Q: What does ωB97M-V//ωB97X-D3(BJ) give for the oxidative addition Co(CO)3(g) + Cl2(g) → CoCl2(CO)3(g) (remark: this method missed its lab check on transition metals' reaction enthalpies; the path may end in a higher isomer of the product)?
A: The reaction enthalpy at 298 K is -299.4 kJ/mol, the Gibbs energy of reaction at 100 °C and 1 bar is -248.8 kJ/mol, the Gibbs energy of reaction at 200 °C and 1 bar is -234.7 kJ/mol, the Gibbs energy of reaction at 300 °C and 1 bar is -220.7 kJ/mol and the Gibbs energy of reaction at 400 °C and 1 bar is -206.8 kJ/mol.

Task: estimate the HSE06 + one-dimensional multiphonon theory result for a defect pair of an oxygen monovacancy and a tungsten-for-hafnium substitution in monoclinic hafnia (space group No. 14) (on the O site with 3 Hf neighbours at a mean 2.08 Å, net spin 3 μB at charge -1 and 2 μB at charge -2) (remark: the spin is unsure; the carrier changes its orbital on the way; from an extrapolated curve; other routes probably dominate; such values missed their lab check badly, and real capture can be far faster).
Answer: direct multiphonon capture cross-section at 300 K (electron capture at charge -1) 1.7e-18 cm², direct multiphonon capture cross-section at 150 K (electron capture at charge -1) 4.8e-19 cm², direct multiphonon capture cross-section at 450 K (electron capture at charge -1) 2.7e-18 cm², direct multiphonon capture coefficient at 300 K (electron capture at charge -1) 1.6e-11 cm³/s and activation energy of the capture cross-section near 300 K (electron capture at charge -1) 0.04 eV

Q: What does HSE06 ΔSCF on r2SCAN+rVV10 geometries give for a surface O atom (bonded to 3 La, and to Hf of the adsorbate; 0.5 Å above the adsorbate-free surface's top heavy atom) beside intact adsorbed HfCp(NMe2)3 on bare hexagonal La2O3(0001) (coverage 0.83 per nm²) (remark: its lab check passed, but had no case like this; a little less sure, as it converged slowly)?
A: The core-level O 1s binding energy (from the vacuum level of the adsorbate-free surface, calibrated to one measured line) is 533.86 eV.

Q: What does HSE06 on r2SCAN+rVV10 geometries give for wurtzite GaN with Ca on 16.7% of the cation sites and Zr on 16.7% of the cation sites ((0001) film at -2% biaxial strain, one quasi-random Ga32Ca8Zr8N48 cell, uniform polarization reversal through the layered hexagonal structure)?
A: The calculated band gap (at the transition state) is 2.64 eV.

Q: What does r2SCAN on r2SCAN+rVV10 geometries give for the adsorbed product of the step O-H* + In(NMe2)3 → O-In(NMe2)2* + HNMe2 on hydroxylated wurtzite ZnO(0001), with 5.6 bridging OH per nm² (coverage 0.92 per nm²) (remark: the slab has an unscreened polarization field; the product may have lower forms)?
A: The shift of the vacuum level by the adsorbate (relative to the adsorbate-free surface) is 1.50 eV.

Task: estimate the rev-vdW-DF2 result for an ordered monolayer of the phosphonic acid C12H27O3P (R-PO(OH)2 → RPO3H* + H*, R = dodecyl, H* on a surface anion) on pristine (110) face of RuO2 (3.4 molecules per nm², 2 per cell) (remark: not checked against measurements; r2SCAN+rVV10's magnetism here may be an artefact).
Answer: work function of the uncoated surface 5.68 eV

Task: estimate the LAK on r2SCAN geometries result for an H atom (neighbours In at 1.87 Å (which has 5 O), In at 1.88 Å (3 O); nearest O at 2.59 and 2.63 Å) at an O vacancy holding two H (charge 0; as two H on metals; the missing O was bonded to 3 In; nearest metals In at 1.8 Å, In at 2.2 Å, In at 2.3 Å, In at 3.1 Å and In at 3.3 Å) in amorphous In-Zn oxide (In:Zn = 5:1) (remark: such values missed their lab check, which had only other elements; a learned potential made the glass; includes a lasting rearrangement of the glass).
Answer: quadrupole coupling C_Q of ²H 0.071 MHz and field-gradient asymmetry η 0.20

Q: What does r2SCAN give for an As-vacancy defect near the interface of pseudomorphically strained In0.5Al0.5As on In0.5Ga0.5As(001) (6.6 Å into the In0.5Ga0.5As from interface 1, at a site bonded to 2 Ga + 2 In, Fermi level at the VBM of In0.5Ga0.5As, against grey As) (remark: one site in one model; not converged with the cell's size; not checked against measurements)?
A: The formation energy (charge -1) is 3.23 eV.

Task: estimate the HISS result for F_i defect in amorphous In-Zn oxide, cation ratio In:Zn = 2:1 (mean over sites) (remark: a learned potential made the glass; not checked against measurements; a lower hop is often missed; one hop doesn't show how mobile it is).
Answer: lowest single-hop barrier (charge -1, F moves to another place) 1.06 eV

Q: What does r2SCAN give for a Zn atom (bonded to 3 O and 1 H; to 3 O without the defect; 1.68 Å from the defect) at two interstitial H from a split H2 (charge 0; as one H on metal and a hydroxyl; the metals nearest to either H are Zn at 1.7 Å, Zn at 1.7 Å, Zn at 2.3 Å, Ga at 2.4 Å and Ga at 2.6 Å) in underdense amorphous InGaZnO4 of density 5.53 g/cm³ (remark: such values missed their lab check; a learned potential made the glass)?
A: The quadrupole coupling C_Q of ⁶⁷Zn is -10.6 MHz and the field-gradient asymmetry η is 0.73.

Task: estimate the HSE06 on r2SCAN geometries result for substitutional Li on the Ga site at a mixed-type threading dislocation with b = a + c in hexagonal gallium(III) nitride (space group No. 186) (Burgers vector 1/3⟨11-23⟩, line along [0001], glide plane (1-100), lowest core structure found, one defect per 10.4 Å of line) (remark: not checked against measurements).
Answer: most stable charge state (at the core, Fermi level at mid-gap) 0.00 e, most stable charge state (in the bulk, Fermi level at mid-gap) -2 e, transition level above the bulk valence band (0/-2, at the core) 2.12 eV, transition level above the bulk valence band (+1/0, in the bulk) 0.03 eV, transition level above the bulk valence band (0/-1, in the bulk) 0.41 eV and transition level above the bulk valence band (-1/-2, in the bulk) 1.19 eV

Q: What does ωB97M-V/SMD//B3LYP-D4 give for the aqueous cleavage of the Si-Si bond of Si(SiH3)3-SiH3 (a cluster model of silicon) by water (helped by H3PO4) (3 further explicit waters, etchant at 1 mol/L, associative path) (remark: this method missed its lab check)?
A: The Gibbs energy barrier at 25 °C (largest rise from the reactants or any minimum reached first) is 173.4 kJ/mol, the log10 of the Eyring rate per bond in s⁻¹ (25 °C, 1 mol/L of etchant) is -17.6 and the log10 of the second-order Eyring rate constant per bond in L mol⁻¹ s⁻¹ (25 °C, dilute limit) is -17.6.

Q: What does RPBE give for a single Co adatom at an A step (with a square microfacet) of Rh(111) (remark: the same calculation in r2SCAN+rVV10 missed its lab check on barriers)?
A: The hopping barrier on the upper terrace is 0.177 eV, the hopping barrier along the step's foot is 0.608 eV, the barrier for descending the step by a hop, from its upper edge is 0.441 eV, the Ehrlich-Schwoebel barrier by a hop (descent saddle less terrace saddle) is 0.358 eV, the barrier for descending the step by exchange, from its upper edge is 0.437 eV and the Ehrlich-Schwoebel barrier by exchange (descent saddle less terrace saddle) is 0.354 eV.

Task: estimate the r2SCAN on r2SCAN+rVV10 geometries result for 2H-MoSe2 (P63/mmc) substitutionally doped with tellurium to 3.2×10²⁰ cm⁻³ (1% of the selenium sites) (bulk layered crystal, periodic array of neutral dopants, at the undoped r2SCAN+rVV10 lattice, no spin-orbit coupling) (remark: not checked against measurements).
Answer: shift of the valence band edge on doping (aligned at the host's cores) 0.001 eV, spectral weight kept by the valence band edge 100 %, share of the valence band edge on Te 0.3 %, shift of the conduction band edge on doping (aligned at the host's cores) -0.007 eV, spectral weight kept by the conduction band edge 99 % and share of the conduction band edge on Te 0.5 %

Task: estimate the r2SCAN-D4//ωB97X-D3(BJ) result for the encounter complex for gas-phase conversion of TiHF3 and BH3 into TiH2F2 and BH2F by ligand exchange (singlet) (remark: not checked against measurements).
Answer: enthalpy at 298 K relative to the separated reactants -194.2 kJ/mol

Task: estimate the LAK on r2SCAN geometries result for an O atom (bonded to 3 Ga; 3.03 Å from the defect) at interstitial H (charge -1; as H on metal; nearest metals Ga at 1.6 Å, Ga at 2.3 Å, Ga at 2.6 Å, Ga at 3.0 Å and Ga at 3.2 Å) in a-GaZnO (Ga:Zn = 5:1) (remark: such values missed their lab check; a learned potential made the glass; usually not the lowest form at this charge).
Answer: quadrupole coupling C_Q of ¹⁷O 5.38 MHz

Q: What does rev-vdW-DF2 give for Al centre with 2 CH3CH(CH2)CH3 groups adsorbed at the Al/Ru-terminated (110) face of RuAl (remark: this method missed its lab check)?
A: The formation energy (against Al(s), CH4(g) and H2(g)) is 2.96 eV.

Q: What does LDA give for rock salt GaN with Ca on 4.17% of the cation sites and Sn on 4.17% of the cation sites (stress-free, one quasi-random Ga44Ca2Sn2N48 cell) (remark: not checked against measurements)?
A: The lattice constant a is 4.229 Å.

Task: estimate the rev-vdW-DF2 result for the reaction MoH2(NH3)Cp2* → MoH(NH3)Cp2* + H* on Mo/N-terminated β-Mo2N(001) (remark: this method puts whole depositions too far uphill; an adsorbate's ring lies on the surface, and has nearly left its metal).
Answer: reaction energy (each species adsorbed separately) 0.10 eV

Task: estimate the r2SCAN result for a freestanding 3.1 nm thick membrane with (0001) surface orientation, made of trigonal Pd2Al3 (space group No. 164) (30 atomic layers, both faces Al-terminated and cut 1.02 Å above the next Pd layer).
Answer: relaxed interlayer spacing (layers 1 and 2 from the top) 0.869 Å, relaxed interlayer spacing (layers 2 and 3 from the top) 0.734 Å and relaxed interlayer spacing (layers 3 and 4 from the top) 0.967 Å

Task: estimate the r2SCAN result for an O atom (bonded to 4 Zn; 3.77 Å from the defect) at interstitial H (charge +1; as a hydroxyl; nearest metals Zn at 2.4 Å, Zn at 2.5 Å, Zn at 2.5 Å, Zn at 2.6 Å and In at 2.7 Å) in amorphous In-Zn oxide (In:Zn = 1:5) (remark: such values missed their lab check; a learned potential made the glass).
Answer: quadrupole coupling C_Q of ¹⁷O 1.24 MHz and field-gradient asymmetry η 0.60

Task: estimate the PW6B95-D3(BJ) on a saddle from the learned potential OrbMol-v2 result for the gas-phase oxidative addition Rh(MeCp) + GeH4 → RhH(GeH3)(MeCp) (remark: not checked against measurements; DFT didn't confirm this saddle).
Answer: transition-state electronic energy relative to the separated reactants (triplet path, step 2 of 2) -102.8 kJ/mol

Task: estimate the harmonic transition-state theory on r2SCAN+rVV10//rev-vdW-DF2 result for the dissociation step *Ru(CH3)(CO)2 → *Ru(CH3)(CO) + *CO on the (0001) facet of Ru (remark: the same calculation in rev-vdW-DF2 missed its lab check on barriers; a ligand is bound by another atom than usual).
Answer: log10 of the forward rate constant in s⁻¹ (200 °C) 10.0, log10 of the forward rate constant in s⁻¹ (300 °C) 10.6 and log10 of the forward rate constant in s⁻¹ (400 °C) 11.0

Q: What does HSE06 give for an Al vacancy near the interface of Si3N4 on the polar faces of Al0.25Ga0.75N (1.4 Å into the Al0.25Ga0.75N from interface 2, the N face, (000-1), of Al0.25Ga0.75N against Si3N4, at a site bonded to 4 N) (remark: one site in one model; includes a wider rearrangement of the stack; not converged with the cell's size; this method missed its lab check)?
A: The effective correlation energy U (charge -2) is 0.28 eV.

Q: What does rev-vdW-DF2 give for SiBr2CH3(ads) → SiBrCH3(ads) + Br(ads) on the W(110) surface (remark: further bonds break past the saddle)?
A: The magnitude of the transition state's imaginary frequency (rigid slab) is 22 cm-1, the net Bader charge on the adsorbate in the transition state is -0.46 e and the zero-point correction to the forward barrier is -0.01 eV.

Q: What does PBEsol on r2SCAN+rVV10 geometries give for a free-standing (110) film of 6 cation layers cut from tetragonal (P42/nmc) Hf0.5Zr0.5O2 (indexed on a 3.6 × 3.6 × 5.2 Å cell, Hf and Zr in alternate planes, with 1 HF taken up on each face per 26 Å² cell) (remark: not checked against measurements; the bare film is only metastable; it may have no barrier to the lower form; only metastable)?
A: The energy change from the bare film (per HF taken up, negative if favorable) is -2.270 eV.

Q: What does r2SCAN+rVV10 give for the reaction Pb(Me2amd)* + F* → Pb vacancy + PbF(Me2amd)(g) (Me2amd = N,N'-dimethylacetamidinate) at a top Pb atom (originally bonded to 7 F) on β-PbF2(111) (1.35 nm² cell) (remark: not checked against measurements; may include a rearrangement of the surface; the vacancy's form may be peculiar to r2SCAN+rVV10)?
A: The desorption energy of the etch product is 2.21 eV.

Q: What does ωB97X-D3(BJ) give for the encounter complex for gas-phase conversion of SiH3OCH3 and BH3 into SiH4 and BH2OCH3 by ligand exchange (singlet)?
A: The entropy at 298 K and 1 bar relative to the separated reactants is -144.9 J/(mol K) and the total Hirshfeld charge on the first reactant's atoms is 0.31 e.

Task: estimate the r2SCAN+rVV10 with HSE06 band edges result for the platinum interstitial in B1 lead(II) sulfide (in the growth that favours it most, with chemical potentials relative to the elements of -0.14 eV for Pt) (remark: a lower state may be missing; not checked against measurements).
Answer: formation energy with Fermi level at valence band top (charge 0) 1.36 eV and formation energy with Fermi level in mid gap 1.36 eV

Q: What does transition-state theory on RPBE//r2SCAN+rVV10 give for the etch step CH3F(g) → CH3 (on 1 Ta) + F (on 1 Ta) (CH3F breaking its C-F bond) on bare cubic TaN(100), distorted (1.54 nm² cell) (remark: not checked against measurements; its electronic state is in doubt; the ideal slab's distortion is peculiar to this cell)?
A: The log10 of the rate of crossing the barrier in s⁻¹ (from the gas at 1 Torr, per free site, 25 °C) is -11.0, the log10 of the rate of crossing the barrier in s⁻¹ (from the gas at 1 Torr, per free site, 250 °C) is -5.0 and the log10 of the rate of crossing the barrier in s⁻¹ (from the gas at 1 Torr, per free site, 600 °C) is -1.5.

Q: What does HISS give for the oxygen-vacancy–hydrogen complex near the interface of o-Hf0.5Zr0.5O2(100) grown on a-Al2O3 (0.0 Å into the amorphous Al2O3 from interface 1) (remark: one site in one model; not checked against measurements)?
A: The binding energy (positive if bound) relative to a free H atom (charge +1 before and after) is 3.61 eV, the binding energy (positive if bound) relative to a free H atom (charge 0 before and after) is 3.04 eV, the binding energy (positive if bound) relative to a free H atom (charge -1 before and after) is 3.23 eV and the binding energy (positive if bound) relative to a free H atom (Fermi level at the CBM of orthorhombic Hf0.5Zr0.5O2) is 3.23 eV.

Q: What does r2SCAN+rVV10 give for the reaction As-Se + HF → As-F + H-Se of one molecule with one As-Se bond in amorphous As2Se3 network (at one 2.41 Å bond picked as typical, with the attacked As bonded to 3 Se, and the leaving Se to 2 As at an angle of 94° to the bond) (remark: a learned potential made the glass)?
A: The zero-point correction to the energy of the molecule beside the bond before it reacts (relative to the free gas and the empty glass) is 0.04 eV and the zero-point correction to the reaction energy (from the free gas and the empty glass) is -0.02 eV.